Simulation summary

We ran LAK on r2SCAN geometries on an O atom (bonded to 1 In and 3 Zn; 2.79 Å from the defect) at an O vacancy holding one H (charge -1; as H on metal; the missing O was bonded to 1 Ga and 3 Zn; nearest metals Zn at 1.8 Å, Zn at 1.9 Å, Zn at 2.0 Å, Ga at 3.0 Å and In at 3.3 Å) in amorphous InGaZnO4 (remark: such values missed their lab check; a learned potential made the glass; it may ionize in a larger cell; metals trap two of the electrons, and in HSE06 such forms are almost never as stable as charge +1; the sign means little, as η is near 1) and found that its C_Q(¹⁷O) is 1.56 MHz. When an O atom (bonded to 1 In, 1 Ga and 1 Zn; 2.50 Å from the defect) at an O vacancy holding one H (charge -1; as H on metal; the missing O was bonded to 1 In, 1 Ga and 1 Zn; nearest metals Ga at 1.6 Å, In at 2.2 Å, Zn at 2.9 Å, In at 3.3 Å and In at 3.5 Å) in amorphous multicomponent oxide with In, Ga and Zn cations in a mole ratio of 5:1:6 is calculated with r²SCAN (remark: such values missed their lab check; a learned potential made the glass; it may ionize in a larger cell; metals trap two of the electrons, and in HSE06 such forms are almost never as stable as charge +1), the C_Q(¹⁷O) is 4.96 MHz and the quadrupolar asymmetry parameter η_Q is 0.07. We ran LAK on r2SCAN geometries on an O atom (bonded to 1 Ga and 3 Zn; 3.68 Å from the defect) at an O vacancy holding one H (charge -1; as H on metal; the missing O was bonded to 1 Ga and 3 Zn; nearest metals Ga at 1.5 Å, Zn at 1.7 Å, Zn at 1.8 Å, Zn at 2.0 Å and Ga at 3.3 Å) in a-GaZnO (Ga:Zn = 1:1) (remark: such values missed their lab check; a learned potential made the glass; metals trap two of the electrons, and in HSE06 such forms are almost never as stable as charge +1) and found that its C_Q(¹⁷O) is 1.71 MHz. When an O atom (bonded to 1 In and 3 Zn; 3.55 Å from the defect) at interstitial H (charge +1; as a hydroxyl; nearest metals Zn at 2.4 Å, Zn at 2.6 Å, Zn at 2.9 Å, In at 2.9 Å and In at 3.4 Å) in amorphous multicomponent oxide with In, Ga and Zn cations in a mole ratio of 1:1:2 is calculated with r²SCAN (remark: such values missed their lab check; a learned potential made the glass; the sign means little, as η is near 1), the C_Q(¹⁷O) is 1.15 MHz and the quadrupolar asymmetry parameter η_Q is 1. When an O atom (bonded to 2 In and 2 Ga; 2.98 Å from the defect) at an O vacancy (charge 0; the missing O was bonded to 1 In, 1 Ga and 1 Zn; nearest metals Ga at 1.5 Å, Zn at 1.6 Å, In at 2.1 Å, In at 3.2 Å and In at 3.4 Å) in amorphous multicomponent oxide with In, Ga and Zn cations in a mole ratio of 4:2:3 is calculated with r²SCAN (remark: such values missed their lab check; a learned potential made the glass; the sign means little, as η is near 1), the C_Q(¹⁷O) is 2.35 MHz and the quadrupolar asymmetry parameter η_Q is 0.97. When an O atom (bonded to 1 In, 1 Ga and 2 Zn; 2.78 Å from the defect) at an O vacancy (charge +2; the missing O was bonded to 3 Ga; nearest metals Ga at 2.0 Å, Ga at 2.1 Å, Ga at 2.2 Å, Zn at 2.7 Å and Zn at 3.1 Å) in amorphous In-Ga-Zn oxide (In:Ga:Zn = 1:2:1) is calculated with r²SCAN (remark: such values missed their lab check; a learned potential made the glass), the C_Q(¹⁷O) is -3.21 MHz and the quadrupolar asymmetry parameter η_Q is 0.45. When an O atom (bonded to 3 In and 1 Ga at 1.87 to 2.30 Å) in a-InGaO (In:Ga = 1:1) (no defects, quench #1) is calculated with HSE06 on r2SCAN geometries (remark: such values missed their lab check; a learned potential made the glass), the C_Q(¹⁷O) is -1.87 MHz. When an O atom (bonded to 2 In and 1 Zn; to 2 In and 2 Zn without the defect; 3.11 Å from the defect) at an O vacancy (charge +2; the missing O was bonded to 3 In and 1 Zn; nearest metals Zn at 1.9 Å, In at 2.3 Å, In at 2.4 Å, In at 2.6 Å and In at 3.4 Å) in amorphous multicomponent oxide with In, Ga and Zn cations in a mole ratio of 3:1:2 is calculated with LAK on r2SCAN geometries (remark: such values missed their lab check; a learned potential made the glass; includes a lasting rearrangement of the glass), the C_Q(¹⁷O) is 4.78 MHz. We ran LAK on r2SCAN geometries on an O atom (bonded to 4 Zn; 2.62 Å from the defect) at interstitial H (charge -1; as H on metal; nearest metals Zn at 1.7 Å, In at 1.9 Å, Zn at 2.5 Å, Zn at 3.2 Å and In at 3.3 Å) in a-InZnO (In:Zn = 1:1) (remark: such values missed their lab check; a learned potential made the glass; usually not the lowest form at this charge) and found that its C_Q(¹⁷O) is 1.81 MHz. When an O atom (bonded to 2 Ga and 1 Zn at 1.82 to 2.02 Å) in amorphous multicomponent oxide with In, Ga and Zn cations in a mole ratio of 1:3:6 (no defects, quench #1) is calculated with LAK on r2SCAN geometries (remark: such values missed their lab check; a learned potential made the glass), the C_Q(¹⁷O) is 4.57 MHz. When an O atom (bonded to 1 In, 1 Ga and 1 Zn at 1.85 to 2.17 Å) in amorphous multicomponent oxide with In, Ga and Zn cations in a mole ratio of 1:3:2 (no defects, quench #1) is calculated with LAK on r2SCAN geometries (remark: such values missed their lab check; a learned potential made the glass), the C_Q(¹⁷O) is 5.79 MHz. We ran LAK on r2SCAN geometries on an O atom (bonded to 3 Ga; 3.51 Å from the defect) at interstitial H (charge -1; as H on metal; nearest metals Zn at 1.7 Å, In at 1.9 Å, Zn at 2.5 Å, Ga at 3.0 Å and In at 3.1 Å) in amorphous multicomponent oxide with In, Ga and Zn cations in a mole ratio of 3:1:1 (remark: such values missed their lab check; a learned potential made the glass; usually not the lowest form at this charge) and found that its C_Q(¹⁷O) is 5.66 MHz. We ran HSE06 on r2SCAN geometries on an O atom (bonded to 3 In and 1 Zn; 3.44 Å from the defect) at interstitial H (charge -1; as a hydroxyl; nearest metals Zn at 2.6 Å, In at 2.7 Å, In at 2.8 Å, Zn at 2.9 Å and In at 3.1 Å) in a-InZnO (In:Zn = 2:1) (remark: such values missed their lab check; a learned potential made the glass; it may ionize in a larger cell; metals trap two of the electrons, and in HSE06 such forms are almost never as stable as charge +1) and found that its C_Q(¹⁷O) is 1.55 MHz. We ran r²SCAN on an O atom (bonded to 3 In and 1 Zn; 3.25 Å from the defect) at an O vacancy (charge +2; the missing O was bonded to 2 In and 2 Zn; nearest metals In at 2.4 Å, Zn at 2.7 Å, In at 2.8 Å, Zn at 3.2 Å and In at 3.6 Å) in amorphous In-Ga-Zn oxide (In:Ga:Zn = 2:1:2) (remark: such values missed their lab check; a learned potential made the glass; includes a lasting rearrangement of the glass; the sign means little, as η is near 1) and found that its C_Q(¹⁷O) is -3.51 MHz and its quadrupolar asymmetry parameter η_Q is 0.92. When an O atom (neighbours Ga at 1.90 Å (which has 5 O), In at 2.10 Å (6 O), Zn at 2.11 Å (4 O), Zn at 2.20 Å (4 O); 2.79 Å from the defect) at an O vacancy (charge 0; the missing O was bonded to 1 Ga and 3 Zn; nearest metals Zn at 1.5 Å, Ga at 1.6 Å, Zn at 2.2 Å, Zn at 2.6 Å and Zn at 2.8 Å) in amorphous multicomponent oxide with In, Ga and Zn cations in a mole ratio of 1:1:4 is calculated with HSE06 on r2SCAN geometries (remark: such values missed their lab check; a learned potential made the glass; includes a lasting rearrangement of the glass), the C_Q(¹⁷O) is 3.53 MHz and the quadrupolar asymmetry parameter η_Q is 0.78. When an O atom (bonded to 2 In and 1 Ga at 1.87 to 2.15 Å) in amorphous In-Ga-Zn oxide (In:Ga:Zn = 1:4:1) (defect-free, quenched sample 1) is calculated with r2SCAN with semicore states (remark: such values missed their lab check; a learned potential made the glass), the C_Q(¹⁷O) is 4.26 MHz. When an O atom (bonded to 3 Ga at 1.88 to 1.92 Å) in a-GaZnO (Ga:Zn = 5:1) (no defects, quench #1) is calculated with LAK on r2SCAN geometries (remark: such values missed their lab check; a learned potential made the glass), the C_Q(¹⁷O) is 5.26 MHz. We ran HSE06 on r2SCAN geometries on an O atom (bonded to 3 Ga; 3.48 Å from the defect) at interstitial H (charge -1; as H on metal; nearest metals Ga at 1.5 Å, Ga at 2.9 Å, Ga at 2.9 Å, Ga at 3.0 Å and Ga at 3.3 Å) in amorphous Ga2O3 (remark: such values missed their lab check; a learned potential made the glass; usually not the lowest form at this charge) and found that its C_Q(¹⁷O) is 4.38 MHz. We ran r2SCAN with semicore states on an O atom (bonded to 3 In and 1 Ga at 1.87 to 2.45 Å) in a-InGaO (In:Ga = 3:1) (no defects, quench #2) (remark: such values missed their lab check; a learned potential made the glass) and found that its C_Q(¹⁷O) is 2.54 MHz. We ran r²SCAN on an O atom (bonded to 3 In and 1 Ga; 3.69 Å from the defect) at interstitial H (charge -1; as H on metal; nearest metals In at 1.9 Å, In at 1.9 Å, Zn at 2.7 Å, In at 3.2 Å and In at 3.3 Å) in amorphous multicomponent oxide with In, Ga and Zn cations in a mole ratio of 3:2:1 (remark: such values missed their lab check; a learned potential made the glass; usually not the lowest form at this charge) and found that its C_Q(¹⁷O) is 2.11 MHz and its quadrupolar asymmetry parameter η_Q is 0.49. We ran r²SCAN on an O atom (bonded to 2 In and 2 Zn; 3.35 Å from the defect) at an O vacancy holding one H (charge +1; as H on metal; the missing O was bonded to 1 In and 3 Zn; nearest metals Zn at 1.9 Å, In at 2.1 Å, Zn at 2.3 Å, Zn at 2.8 Å and Zn at 3.2 Å) in a-InZnO (In:Zn = 1:3) (remark: such values missed their lab check; a learned potential made the glass) and found that its C_Q(¹⁷O) is 3.07 MHz and its quadrupolar asymmetry parameter η_Q is 0.19. We ran r2SCAN with semicore states on an O atom (bonded to 1 In, 1 Ga and 2 Zn at 1.90 to 2.19 Å) in amorphous multicomponent oxide with In, Ga and Zn cations in a mole ratio of 2:1:3 (no defects, quench #2) (remark: such values missed their lab check; a learned potential made the glass) and found that its C_Q(¹⁷O) is -3.00 MHz. We ran r²SCAN on an O atom (bonded to 2 In and 1 Ga; 2.75 Å from the defect) at interstitial H (charge -1; as a hydroxyl; nearest metals Ga at 2.4 Å, In at 2.4 Å, Zn at 2.6 Å, In at 2.8 Å and In at 3.1 Å) in amorphous multicomponent oxide with In, Ga and Zn cations in a mole ratio of 10:1:1 (remark: such values missed their lab check; a learned potential made the glass; metals trap two of the electrons, and in HSE06 such forms are almost never as stable as charge +1; includes a lasting rearrangement of the glass) and found that its C_Q(¹⁷O) is 5.40 MHz and its quadrupolar asymmetry parameter η_Q is 0.39. We ran r²SCAN on an O atom (bonded to 1 In and 3 Zn; 3.16 Å from the defect) at an O vacancy (charge +2; the missing O was bonded to 3 In and 1 Zn; nearest metals In at 2.4 Å, Zn at 2.5 Å, In at 2.6 Å, In at 2.6 Å and In at 3.4 Å) in amorphous multicomponent oxide with In, Ga and Zn cations in a mole ratio of 2:1:1 (remark: such values missed their lab check; a learned potential made the glass) and found that its C_Q(¹⁷O) is -3.91 MHz and its quadrupolar asymmetry parameter η_Q is 0.49.